First-principles data

r²SCAN gives C on Si's site in beta-Si3N4 (P63/m) (net spin 1 μB at charge -3 and 0 μB at charge -4) (remark: one charge is never the lowest (negative U); it has rearranged away from the named sites; the same atoms are lower as another defect; an unsure charge correction; this method missed its lab check) a (3−/4−) charge transition level above the VBM of 4.75 eV and a (3−/4−) charge transition level below the CBM of 0.24 eV.

HISS gives Fe_Si in zinc-blende CSi (spin state with total moment 3 μB for defect charge +1 and 4 μB for defect charge 0) (remark: this method missed its lab check) a (+/0) charge transition level above the VBM of 0.62 eV and a (+/0) charge transition level below the CBM of 2.13 eV.

DD-RSH-CAM gives Pb_Hf in HfO4Zr (#4) (atomically ordered alloy) (remark: spin-orbit coupling matters here, and is left out) a (0/2−) charge transition level above the VBM of 3.71 eV and a (0/2−) charge transition level below the CBM of 3.01 eV.

DD-r²SCAN predicts that the (La_Hf–F_O) defect complex in monoclinic HfO2 (minimum-energy configuration at every charge state) (remark: its two charges lie on unlike sites or axes; not checked against measurements) has a (+/0) charge transition level above the VBM of 0.99 eV, a pressure coefficient of ε(+1/0) − EV of 10 meV/GPa and a pressure dependence of the (+1/0) level depth below EC, d(EC − ET)/dP of -2 meV/GPa.

HSE06 predicts that V_Ti in anatase (O2Ti) (spin state with total moment 1 μB for defect charge -3 and 0 μB for defect charge -4) (remark: one charge is never the lowest (negative U)) has a (3−/4−) charge transition level above the VBM of 1.14 eV and a (3−/4−) charge transition level below the CBM of 2.53 eV.

r²SCAN gives the (Fe_Ga–F_N) defect complex in wurtzite GaN (#186) (minimum-energy configuration at every charge state) (remark: not checked against measurements) a (2+/+) charge transition level above the VBM of 0.72 eV, a pressure coefficient of ε(+2/+1) − EV of 1 meV/GPa and a pressure dependence of the (+2/+1) level depth below EC, d(EC − ET)/dP of 34 meV/GPa.

r²SCAN gives Bi on Y's site in cubic Y2O3 (Ia-3) (on the Y site with 6 O neighbours at a mean 2.28 Å, net spin 0 μB at charge 0 and 1 μB at charge -1) (remark: one charge is never the lowest (negative U); this method missed its lab check) a (0/−) charge transition level above the VBM of 4.01 eV and a (0/−) charge transition level below the CBM of 0.66 eV.

r²SCAN+rVV10 + spin-orbit coupling predicts that paired Nb_W and P_Se substitutionals at adjacent sites in free-standing monolayer 2H-WSe2 (remark: depends on the cell's size; a carrier spreads over the cell; such values missed their lab check) has a (0/−) charge transition level above the VBM of 0.41 eV, a (0/−) charge transition level below the CBM of 1.00 eV and a (0/-1) charge transition level relative to the vacuum level of -4.68 eV.

r²SCAN with HSE06 band edges predicts that P_Mg in orthorhombic MgO2Zn (#26) (atomically ordered alloy) (remark: an unsure finite-size correction; the host's gap may be too narrow) has a (3+/+) charge transition level above the VBM of 3.12 eV and a (3+/+) charge transition level below the CBM of 0.75 eV.

r²SCAN with HSE06 band edges + a polaron self-interaction correction predicts that Er_Si in zircon-type HfO4Si (remark: the host's gap may be too narrow; the carriers probably lie mostly on the host's atoms; this method missed its lab check; 4f levels left out) has a (0/−) charge transition level above the VBM of 2.08 eV and a (0/−) charge transition level below the CBM of 5.17 eV.

r²SCAN predicts that Ni_Cd in sphalerite-type CdTe (spin state with total moment 2 μB for defect charge 0 and 1 μB for defect charge -1) (remark: this method missed its lab check) has a (0/−) charge transition level above the VBM of 0.99 eV and a (0/−) charge transition level below the CBM of 0.18 eV. As measured, CdTe (F-43m) has a defect level below the conduction band of 0.92 eV (for Ni, deep acceptor, Cd site).

HISS predicts that substitutional vanadium on the aluminum site in 2H-AlN (spin state with total moment 0 μB for defect charge +2 and 1 μB for defect charge +1) (remark: this method missed its lab check) has a (2+/+) charge transition level above the VBM of 1.36 eV and a (2+/+) charge transition level below the CBM of 5.25 eV.

HSE06 predicts that the (Ge_Ga–C_O) defect complex in beta-Ga2O3 (minimum-energy configuration at every charge state) (remark: its two charges lie on unlike sites or axes; not checked against measurements) has a (0/−) charge transition level above the VBM of 3.40 eV, a pressure coefficient of ε(0/-1) − EV of 27 meV/GPa and a pressure dependence of the (0/-1) level depth below EC, d(EC − ET)/dP of 19 meV/GPa.

DD-RSH-CAM predicts that Fe_Nb in B-Nb2O5 (#15) (remark: a charge may not be stable; less sure for a partly filled d or f shell; this method missed its lab check) has a (−/2−) charge transition level above the VBM of 2.01 eV and a (−/2−) charge transition level below the CBM of 2.80 eV.

DD-r²SCAN gives the (P_Si–C_O) defect complex in quartz (O2Si) (#154) (spin state with total moment 1 μB for defect charge 0 and 0 μB for defect charge -1) a (0/−) charge transition level above the VBM of 6.99 eV and a (0/−) charge transition level below the CBM of 3.59 eV.

HISS predicts that Li_C in cubic C (#227) (spin state with total moment 3 μB for defect charge 0 and 2 μB for defect charge -1) (remark: the spin is unsure; this method missed its lab check) has a (0/−) charge transition level above the VBM of 2.77 eV and a (0/−) charge transition level below the CBM of 3.25 eV.

r²SCAN predicts that Co_Ge in rutile GeO2 (#136) (spin state with total moment 1 μB for defect charge 0 and 0 μB for defect charge -1) (remark: a lower electronic state was found; this method missed its lab check) has a (0/−) charge transition level above the VBM of 0.83 eV and a (0/−) charge transition level below the CBM of 1.68 eV.

DD-r²SCAN predicts that Tc_Al in α-Al2O3 (spin state with total moment 1 μB for defect charge -1 and 0 μB for defect charge -2) has a (−/2−) charge transition level above the VBM of 8.05 eV and a (−/2−) charge transition level below the CBM of 2.10 eV.

r²SCAN+rVV10 with HSE06 band edges gives interstitial Ar in monoclinic As2Se3 (P21/c) (remark: the carriers may be the host's own; a lower state may be missing; the guest may have taken a host atom's site) a (2+/0) charge transition level above the VBM of 0.33 eV and a (2+/0) charge transition level below the CBM of 1.66 eV.

r²SCAN with HSE06 band edges gives interstitial Cr in zinc-blende ZnS (F-43m) (remark: a lower state may be missing; less sure for a partly filled d or f shell; the host's gap may be too narrow) a (2+/+) charge transition level above the VBM of 0.92 eV, a (2+/+) charge transition level below the CBM of 2.46 eV, a (+/0) charge transition level above the VBM of 3.23 eV and a (+/0) charge transition level below the CBM of 0.14 eV.

HSE06 gives the (V_Ge–In_Ge) defect complex in alpha-Ge (minimum-energy configuration at every charge state) (remark: the spin is unsure) a (−/2−) charge transition level above the VBM of 0.43 eV, a pressure coefficient of ε(-1/-2) − EV of 10 meV/GPa and a pressure dependence of the (-1/-2) level depth below EC, d(EC − ET)/dP of 40 meV/GPa.

DD-r²SCAN gives the (Te_P–Si_Ga) defect complex in zinc-blende GaP (minimum-energy configuration at every charge state) (remark: the pair may not be bound; not checked against measurements) a (2+/0) charge transition level above the VBM of 1.51 eV, a pressure coefficient of ε(+2/0) − EV of -7 meV/GPa and a pressure dependence of the (+2/0) level depth below EC, d(EC − ET)/dP of -11 meV/GPa.

r²SCAN predicts that the (P_In–N_P) defect complex in ZB InP (minimum-energy configuration at every charge state) (remark: the pair may not be bound) has a (2+/0) charge transition level above the VBM of 0.38 eV, a pressure coefficient of ε(+2/0) − EV of 2 meV/GPa and a pressure dependence of the (+2/0) level depth below EC, d(EC − ET)/dP of 84 meV/GPa.

DD-RSH-CAM + a hydrogenic model with r²SCAN's band mass gives Cd_Sb in monoclinic BiSbTe3 (#10) (atomically ordered alloy) (remark: an unsure finite-size correction; spin-orbit coupling matters here, and is left out; this method missed its lab check) a (0/−) charge transition level above the VBM of 0.00 eV and a (0/−) charge transition level below the CBM of 0.47 eV.